{"formula": "Cu3HfO5", "sg": "P-1", "xc": "r²SCAN+U", "largest atomic magnetic moment [μ_B]": 0.65, "saturation magnetization [T]": 0.00, "energy of the lowest non-ferromagnetic order relative to the ferromagnetic state [meV per magnetic atom]": -30}
{"formula": "Ac₄NiMn₃O₁₂", "sg": "R3̄", "xc": "r²SCAN+U", "net spin moment [Bohr magnetons per atom]": 0.7}
{"formula": "Nb₄Si", "sg": "C2/m", "xc": "r2SCAN", "formation energy from the elements [eV atom⁻¹]": -0.3}
{"formula": "FeSi₂P₄", "sg": "Pnnm", "xc": "r²SCAN+rVV10", "net spin moment [Bohr magnetons per atom]": 0.0}
{"formula": "K₃Cu₈Co₂S₈", "sg": "I4/mmm", "xc": "r2SCAN", "formation energy from the elements [eV atom⁻¹]": -0.6}
{"formula": "BaMn2O4", "sg": "I41/a", "xc": "r2SCAN", "net spin moment [Bohr magnetons per atom]": 0.0}
{"formula": "Li₄RhH₄", "sg": "I4/m", "xc": "r2SCAN", "reaction energy for H₂ evolution [eV per molecule]": 1.73, "first-stage gravimetric H₂ release capacity [%]": 1.12}
{"formula": "La₄Mn₃AlSi₄B₁₂", "sg": "C222", "case": "double counting: fixed, kelvin: 600", "xc": "r²SCAN+DMFT at 600 K with a fixed double counting", "magnetic-ion contribution to the states at the poorer edge of the DMFT gap (0 if there is no gap or a wide band sets it) [%]": 0.00}
{"formula": "N2S3Cl", "sg": "Pbca", "xc": "HSE06", "calculated band gap [eV]": 1.8}
{"formula": "InZrRuO₆", "sg": "P312", "xc": "r²SCAN+U", "volume [Å3/atom]": 12}
{"formula": "VMo", "sg": "Pm3̄m", "case": "(310) face", "xc": "PBEsol", "WF [eV]": 4.0}
{"formula": "La₂Co₂S₅", "sg": "P4̄m2", "xc": "r²SCAN+rVV10", "calculated band gap [eV]": 0.0}
{"formula": "Zr₂Te₃F₂", "sg": "P6̄m2", "xc": "r²SCAN+rVV10", "volume [Å3/atom]": 23}
{"formula": "Ni₂WO₅", "sg": "Cc", "xc": "r²SCAN+U", "formation energy from the elements [eV atom⁻¹]": -1.7}
{"formula": "strontium diazenide", "sg": "Immm", "xc": "r2SCAN", "volume [Å3/atom]": 17}
{"formula": "cadmium germanium nitride", "sg": "P4₁2₁2", "case": "carriers: holes", "xc": "HSE06", "min[E_VB1(k) − E_VB2(k)] for the top two valence bands near the VBM (HSE06) [eV]": 0.17}